First-principles data

crystal  symmetry  case  functional  remark  extinction coefficient at 193 nm  long-wavelength refractive index (mean over directions)
tetragonal Cu2KRbC4  P-4m2, No. 115  1 + 1 superlattice  LDA  doubtful: it relaxed to a cell whose proportions differ from the given one's by over 8%  0.665  2.070